Computed values

According to r²SCAN, the hydrogen–carbon complex (H_i–C_O) in m-ZrO2 (charge -1, on the O site with 4 Zr at 2.15 to 2.27 Å) (remark: such values missed their lab check, which had only other elements) has an initial-state Zr 3d binding-energy shift from the perfect crystal (one atom 2.1 Å from the defect's centre) of -0.71 eV, an initial-state Zr 3d binding-energy shift from the perfect crystal (one atom 2.2 Å from the defect's centre, the lower in value of 2 sorts there) of -0.64 eV, an initial-state Zr 3d binding-energy shift from the perfect crystal (one atom 2.2 Å from the defect's centre, the higher in value of 2 sorts there) of -0.48 eV, an initial-state Zr 3d binding-energy shift from the perfect crystal (one atom 2.8 Å from the defect's centre) of -0.42 eV and an initial-state Zr 3d binding-energy shift from the perfect crystal (one atom 3.3 Å from the defect's centre) of -0.16 eV. According to r²SCAN, the nitrogen–carbon complex (N_O–C_O) in HfZrO4 (Pc, monoclinic) (polar orthorhombic phase, Hf and Zr in alternate (001) planes, charge +3, on the O site with 2 Hf at 2.04 to 2.13 Å and 1 Zr at 2.17 Å and the O site with 2 Hf at 2.13 to 2.25 Å and 2 Zr at 2.13 to 2.26 Å) (remark: such values missed their lab check, which had only other elements) has an initial-state Zr 3d binding-energy shift from the perfect crystal (one atom 2.6 Å from the defect's centre) of 0.36 eV, an initial-state Zr 3d binding-energy shift from the perfect crystal (one atom 3.0 Å from the defect's centre) of 0.53 eV and an initial-state Zr 3d binding-energy shift from the perfect crystal (one atom 3.6 Å from the defect's centre) of 0.52 eV. At the r²SCAN level, the vacancy–vacancy complex (V_Si–V_O) in ZrSiO4 (I4_1/amd, tetragonal) (charge -2) (remark: such values missed their lab check, which had only other elements) shows an initial-state Zr 3d binding-energy shift from the perfect crystal (one atom 2.6 Å from the defect's centre) of -0.97 eV, an initial-state Zr 3d binding-energy shift from the perfect crystal (one atom 3.0 Å from the defect's centre) of -0.07 eV, an initial-state Zr 3d binding-energy shift from the perfect crystal (one atom 3.3 Å from the defect's centre) of -1.41 eV and an initial-state Zr 3d binding-energy shift from the perfect crystal (mean over 2 atoms 3.8 Å from the defect's centre) of -1.40 eV.